Formula	Space group	System	Theory	Remark	²⁹Si isotropic hyperfine coupling constant [MHz]	Anisotropic part b of the silicon-29 hyperfine interaction (where A∥ = a + 2b) [MHz]
diamond cubic Si	Fd-3m	Mg on Si's site, charge -1, spin 1/2, about C3v symmetry, nucleus: Si with 4 Si at 2.35 to 2.36 Å, 3.65 Å from the atom with the most spin, mean of 3 alike	r²SCAN on HSE06 geometries	the isotropic part lacks core polarization	-23.0	-4.87
alpha-quartz SiO2	P3221	interstitial Fe, charge +1, spin 3/2, about C2 symmetry, nucleus: Si with 4 O at 1.60 to 1.65 Å, 2.94 Å from the atom with the most spin, mean of 2 alike	DD-PBE0 on HSE06 geometries	the isotropic part lacks core polarization	-0.44	-0.59
β-Si3N4	P63/m, No. 176	vacancy–C complex (V(N)–C(Si)), charge -2, spin 1/2, on the N site with 3 Si at a mean 1.74 Å, about C1 symmetry, nucleus: Si with 4 N at 1.72 to 1.73 Å, 2.59 Å from the atom with the most spin	DD-PBE0 on HSE06 geometries	the isotropic part lacks core polarization	-58.8	-3.65
4H-SiC	P63mc, No. 186	Ta in an interstitial position, 4H polytype, charge 0, spin 1/2, about C3v symmetry, nucleus: Si with 4 C at 1.86 to 2.00 Å and 1 Ta at 2.47 Å, 2.47 Å from the atom with the most spin, mean of 3 alike	HSE06	the isotropic part lacks core polarization	6.86	-1.49